compound & space group & method & other spins edge below the valence band top [eV] & other spins edge above the conduction band bottom [eV] \\
\hline
C$_{10}$H$_{24}$N$_2$NiO$_6$ & #5 & r2SCAN+rVV10 & 0.39 & 0.75 \\
CuCrF$_6$ & #2 & r2SCAN+U & 1.01 & 1.54 \\
CsPdTc2O8 & C2/m & r²SCAN & 0.43 & 0.59 \\
RbTlUBr$_6$ & #163 & r2SCAN+U & 0.67 & 0.98 \\